Computed values

1. LiCu3TiTe4 in P-43m: HSEsol+SOC volume 24.5 Å³/atom
2. RbLi2As in R3m: HSE06 (remark: doubtful: it includes the strain energy of another functional's geometry) energy of formation -0.64 eV/atom